First-principles data

SrZn₂Ga (space group Amm2) was studied in r2SCAN meta-GGA, where its mean Bader charge on strontium atoms equals 1.34 e, its mean Bader charge on zinc atoms equals -0.40 e and its mean Bader charge on gallium atoms equals -0.54 e.
TlCuHgS₂ (space group P2/c) was studied in r2SCAN+rVV10, where its ΔE_f equals -0.2 eV per atom.